With WC, we obtain for orthorhombic In3PAsSb [C222, orthorhombic] a calculated band-gap energy of 0.0 eV.